Computed values

crystal, space group, functional, lowest zone-center optical phonon frequency (negative if imaginary) [cm-1]
ZrTiSe2Te2, "P3m1, trigonal", rVV10, 23.95